Computed values

| crystal | space group | method | distance to the next valence band [eV] |
|---|---|---|---|
| Ca2PbSe3 | #71 | r2SCAN+rVV10 | 0.90 |
| C13H12HgN8 | #2 | r2SCAN+rVV10 | 0.00 |
| NaCuScCl5 | C2/c | r2SCAN | 0.00 |
| RaHfS3 | #221 | r2SCAN+rVV10 | 0.00 |
| BaZn2O3 | #71 | r2SCAN | 0.26 |
| ZnCrO4 (zinc chromate) | #12 | r2SCAN | 0.00 |
| C8H18Cl2Cu2S2 | #14 | r2SCAN+rVV10 | 0.00 |
| RbNa2B6O10Br | #62 | r2SCAN | 0.00 |
| Ac5Bi2O10Cl | C2/m | r2SCAN | 0.02 |
| CsAg2InCl6 | #146 | r2SCAN+rVV10 | 0.00 |
| monoclinic Lu2O3 | C2/m | r2SCAN | 0.00 |
| Pt2AuS4 | #10 | r2SCAN | 0.36 |
| Y2ZrSe5 | #63 | r2SCAN+rVV10 | 0.68 |
| CsSr2BiO5 | #71 | r2SCAN | 0.14 |
| Zn2Al2S5 | #4 | r2SCAN | 0.02 |
| C10H12Br4N2Pb | C2/m | r2SCAN+rVV10 | 0.00 |
| C15H11N3O4S | P21 | r2SCAN+rVV10 | 0.00 |
| K4Br3Cl | #65 | r2SCAN+rVV10 | 0.00 |
| BaGeO2S | #63 | r2SCAN | 0.00 |
| Ba3PbCl4F4 | #99 | r2SCAN | 0.23 |
| KCaPSe4 | #11 | r2SCAN+rVV10 | 0.07 |
| Na3P3O9·6H2O | #2 | r2SCAN+rVV10 | 0.11 |
| C15H13ClN2O3 | P-1 | r2SCAN+rVV10 | 0.09 |
| C20H20N4O6S2 | #2 | r2SCAN+rVV10 | 0.02 |
| Na2PdRh2Se6 | C2/m | r2SCAN | 0.07 |
| LuAl(BO3)2 | #148 | r2SCAN | 0.00 |
| NaGa3O2F6 | #164 | r2SCAN | 0.15 |
| AgSc5Te8 | F-43m | r2SCAN+rVV10 | 0.00 |
| Ba2LaTaO6 | #12 | r2SCAN | 0.04 |
| TmPS | Pnma | r2SCAN | 0.00 |
| Cs2CdI3Cl | #71 | r2SCAN+rVV10 | 0.00 |
| Ba2PtZrO6 | #225 | r2SCAN | 0.00 |